amorphous phase of Ru45W30N25, melt-quenched, atoms at rest; LDA + Kubo-Greenwood on PBEsol geometries (remark: the same calculation in r2SCAN missed its lab check on glasses; a learned potential made the glass); residual resistivity ρ0 155 μΩ·cm
amorphous phase of Ti54N36O10, melt-quenched, atoms at rest; r2SCAN + Kubo-Greenwood on PBEsol geometries (remark: this method missed its lab check on glasses; one sample is partly crystalline; a learned potential made the glass); residual resistivity ρ0 257 μΩ·cm
Rh (rhodium metal) (space group Fm-3m), random substitution of rhodium by hafnium, 12.0 per 100 lattice sites, atoms at rest, averaged over directions; PBEsol + Kubo-Greenwood; residual resistivity ρ0 38.3 μΩ·cm; residual resistivity per unit defect concentration 3.2 μΩ cm per % of sites
Al2La (space group Fd-3m), vacancies created by randomly removing Al atoms, 5.9 per 100 lattice sites, or 9% of the Al sites, atoms at rest, averaged over directions; PBEsol + Kubo-Greenwood; residual resistivity ρ0 96.4 μΩ·cm; residual resistivity per unit defect concentration 16 μΩ cm per % of sites
amorphous Ta60C15N25, melt-quenched, atoms at rest; r2SCAN + Kubo-Greenwood on PBEsol geometries (remark: this method missed its lab check on glasses; a learned potential made the glass); residual resistivity ρ0 229 μΩ·cm
Ru2Al3 (space group I4/mmm), random substitution of aluminum by chlorine, 6.0 per 100 lattice sites, or 10% of the Al sites, atoms at rest, averaged over directions; LDA + Kubo-Greenwood on PBEsol geometries; residual resistivity ρ0 247 μΩ·cm; residual resistivity per unit defect concentration 41 μΩ cm per % of sites
RhSi (space group Pnma), randomly placed Si vacancies, 12.0 per 100 lattice sites, or 24% of the Si sites, atoms at rest, averaged over directions; LDA + Kubo-Greenwood on PBEsol geometries (remark: the lattice partly rebuilt itself on relaxing; a cell changed shape, which a film might not allow; not fully relaxed); residual resistivity ρ0 170 μΩ·cm; residual resistivity per unit defect concentration 14 μΩ cm per % of sites
amorphous phase of Mo72Si18N10, melt-quenched, atoms at rest; r2SCAN + Kubo-Greenwood on PBEsol geometries (remark: this method missed its lab check on glasses; quenched so fast that a real film may be bonded otherwise; a learned potential made the glass); residual resistivity ρ0 142 μΩ·cm
TiSi2 (space group Fddd), randomly placed Mg atoms on Ti sites, 2.9 per 100 lattice sites, or 9% of the Ti sites, atoms at rest, averaged over directions; LDA + Kubo-Greenwood on PBEsol geometries; residual resistivity ρ0 75.5 μΩ·cm; residual resistivity per unit defect concentration 26 μΩ cm per % of sites
NiSi2 (space group Fm-3m), randomly placed F atoms on Si sites, 2.9 per 100 lattice sites, or 4% of the Si sites, atoms at rest, averaged over directions; LDA + Kubo-Greenwood on PBEsol geometries (remark: many defects may have changed form on relaxing; not fully relaxed); residual resistivity ρ0 69.2 μΩ·cm; residual resistivity per unit defect concentration 24 μΩ cm per % of sites
Al3Sc (scandium trialuminide) (space group Pm-3m), random substitution of aluminum by zinc, 2.9 per 100 lattice sites, or 4% of the Al sites, atoms at rest, averaged over directions; PBEsol + Kubo-Greenwood (remark: the extrapolation to zero broadening is over 20% unsure); residual resistivity ρ0 2.9 μΩ·cm; residual resistivity per unit defect concentration 1.0 μΩ cm per % of sites
Ir (iridium) (space group Fm-3m), random substitution of iridium by magnesium, 2.9 per 100 lattice sites, atoms at rest, averaged over directions; r2SCAN + Kubo-Greenwood on PBEsol geometries (remark: spin-orbit coupling, which is left out, would probably raise it); residual resistivity ρ0 11.3 μΩ·cm; residual resistivity per unit defect concentration 3.9 μΩ cm per % of sites